## single Cr atom adsorbed on Co(0001)
RPBE results
remark: functionals disagree on its spin
shortest distance to an Co atom at the most stable adsorption site: 2.46 Å
vertical adatom height in the most favourable adsorption site, referenced to the clean surface's outermost atom: 1.97 Å
Bader charge in the most favourable adsorption site: 0.50 e
abs(m_s) of the adatom from Hirshfeld partitioning, lowest-energy adsorption site: 4.19 μB

## Cu adatom on Co(2 ML)/Cu(100), pseudomorphic
DFT (PBEsol) results
remark: the added element's arrangement is assumed
shortest distance to an Co atom at the transition state of the lowest-barrier hop: 2.29 Å
perpendicular height at the transition state for the most favourable hop, referenced to the clean surface's highest atom: 1.82 Å
Bader partial charge at the lowest-barrier hop's transition state: -0.04 e
magnitude of the adatom's Hirshfeld spin moment at the transition state of the lowest-barrier hop: 0.09 μB